compound, symmetry, system, functional, remark, result
Ti5NbCN5, "P3m1, no. 156", "neutral Vac_C defect, 48-atom simulation cell", HSE06, -, density of states within about 0.4 eV of the Fermi level 0.306 states/eV per atom
Zr5TiZn4(110) surface, "P4/mmm, no. 123", 9.2 Å slab, HSE06, -, computed band gap 0.0 eV
K2WCl4Br2, "I4/m, no. 87", "neutral Vac_Cl defect, 36-atom cell, chemical potentials of the pure elements", r²SCAN, -, defect formation energy 2.9 eV
Ir2BiO6, P-31m, -, GGA-PBEsol, not the ground state, density of states within about 0.2 eV of the Fermi level 0.636 states/eV per atom; spin polarisation near the Fermi level -24.49 %; shear modulus (Hill average) 55.72 GPa; Young's modulus (Hill average) 147.4 GPa; elastic constant C11 258.8 GPa; elastic constant C12 147.6 GPa